According to r²SCAN, In8Ba5Na2Se5 in No. 139 has a formation energy of -1.23 eV per atom. According to r²SCAN, CoNb5 in No. 65 has a formation energy of 0.04 eV per atom. According to r²SCAN, Ti4Al2Te in P4/nmm has a formation energy of -0.48 eV per atom. According to r²SCAN, Ti6CuHgC3Bi in No. 160 has a formation energy of -0.56 eV per atom. At the r²SCAN level, NaGe2 in No. 12 shows a formation energy of -0.08 eV per atom. According to r²SCAN, TcSc22CdSe24S24 in No. 1 has a formation energy of -1.58 eV per atom. According to r²SCAN+rVV10, HfTe4 in P21/m has a formation energy of -0.58 eV per atom. According to r²SCAN, Os6Sc2Ba2NaSi6 in No. 139 has a formation energy of -0.56 eV per atom.